Computed values

B4 Sr1 Ta1 in P6/mmm, hexagonal was studied in r²SCAN, where its heat of formation equals -0.43 eV per atom.
Within HSE06, ordered Hf₀.₅Ti₀.₅Zr₂Ga₂ in P4/m, tetragonal is found to have a mean density of states in a window of roughly ±0.2 eV centred on E_F of 0.439 states/eV per atom, a spin polarisation of the electronic states near the Fermi level of -5.46 % and a maximum local spin moment of 1.478 μB.
Within r²SCAN, orthorhombic MnAl₆ is found to have a volume of 14.9 Å^3/atom.
Within rVV10, C₁₂H₄I₄O₂S₄ in P1̄, triclinic (remark: without LO-TO splitting) is found to have an ω_max(Γ) of 3143 cm-1.
Within MACE-MPA-0 (machine-learned potential), B2 Ir3 Pu1 in P6/mmm, hexagonal is found to have a heat of formation of -0.58 eV per atom.
Within LDA, Ag1 Au3 Pb1 in C2/c, monoclinic is found to have a theoretical E_gap of 0.00 eV.
Ag1 Au6 Pt1 in I4/mmm, tetragonal (lattice parameters set to MgPtAu₆ values) was studied in PBEsol, where its theoretical E_gap equals 0.00 eV.
B4 Mn1 in Pnnm, orthorhombic ([100] axis strained uniaxially by +0.75%) was studied in AM05, where its net spin moment equals 0.10 Bohr magnetons per atom.
Au1 Cu2 Ni3 Sn2 in Amm2, orthorhombic was studied in r²SCAN, where its a-axis length equals 4.290 Å, its length of lattice vector b equals 5.631 Å, its cell parameter along the c axis equals 9.366 Å, its volumetric mass density equals 10.83 g/cc, its mean distance to the closest neighbouring atom equals 2.586 Å and its minimum distance from Cu to its nearest neighbors equals 2.519 Å.
Within r²SCAN, Li1 Mo1 Zr2 in P4/mmm, tetragonal is found to have a volumetric mass density of 5.838 g/cc, a mean distance to the closest neighbouring atom of 2.911 Å, an a-axis length of 3.357 Å, a cell parameter along the c axis of 7.202 Å and an average Li-site bond length (14 nearest neighbors) of 3.265 Å.
Within PBEsol, Ag2 Se2 Si1 Te2 Zn1 in C2, monoclinic is found to have a theoretical direct gap E_g,dir of 0.258 eV.
Within r²SCAN, Li2Pt2Ga in Immm is found to have a mean density of states in a window of roughly ±0.2 eV centred on E_F of 0.223 states/eV per atom.
Ca1 Na1 Nb1 O6 Pb1 in F4̄3m, cubic was studied in MACE-MPA-0 (machine-learned potential), where its volume equals 14.2 Å^3/atom.
Pb3 S1 Se3 Zn1 in Amm2, orthorhombic (P = 1 GPa) was studied in HSE06, where its a-axis length equals 4.212 Å, its length of lattice vector b equals 11.45 Å, its cell parameter along the c axis equals 9.036 Å, its volumetric mass density equals 7.285 g/cc, its mean distance to the closest neighbouring atom equals 2.653 Å and its minimum distance from Pb to its nearest neighbors equals 2.743 Å.
Within r²SCAN, Fe13 Ge3 in Pm3̄m, cubic (+1.5% (001) biaxial strain) (remark: doubtful) is found to have a volume of 12.0 Å^3/atom.
Within PBEsol, HgZn4SSe4 in I-4m2 is found to have a bulk modulus of 64 GPa.
Be2 Cd3 S1 Se4 in I4̄m2, tetragonal was studied in OFR2, where its directionally averaged hole effective mass (harmonic mean) equals 0.321 m_e.
Within LDA, ordered In₀.₅Sc₀.₅N in P3̄m1, trigonal is found to have an electron band mass of 0.17 m_e.
Within r²SCAN, Co1 Cu3 Ni2 Sn6 in P3m1, trigonal is found to have a volume of 17.7 Å^3/atom.
Within r²SCAN, Cr2 Ni1 Zn1 in P4/mmm, tetragonal is found to have a volume of 12.6 Å^3/atom.
Within LDA, Ta4VW in C2/m (+1.5% shear strain between [010] and [001]) is found to have a mean density of states in a window of roughly ±0.2 eV centred on E_F of 1.240 states/eV per atom.
ordered La₂Ni₂GeAs₀.₅P₀.₅ in Imm2, orthorhombic ([010] axis strained uniaxially by +2.4%) was studied in PBEsol, where its mean density of states in a window of roughly ±0.4 eV centred on E_F equals 0.735 states/eV per atom, its E_strained − E_unstrained equals 3.343 meV atom⁻¹ and its uniaxial stress σ (positive in tension) equals 2.449 GPa.
Within r²SCAN, Al1 B2 Ga2 P5 in R3m, rhombohedral ([0001] axis strained uniaxially by +1%) is found to have a directionally averaged hole effective mass (harmonic mean) of 0.316 m_e, an E_strained − E_unstrained of 1.255 meV atom⁻¹ and a uniaxial stress σ (positive in tension) of 2.432 GPa.
Cu1 Si1 Y1 in P4/nmm, tetragonal (P = 6 GPa) was studied in r²SCAN, where its a-axis length equals 4.011 Å, its cell parameter along the c axis equals 6.479 Å, its volumetric mass density equals 5.751 g/cc, its mean distance to the closest neighbouring atom equals 2.600 Å, its minimum distance from Si to its nearest neighbors equals 2.459 Å and its maximum first-shell Si–neighbour separation r_max equals 2.459 Å.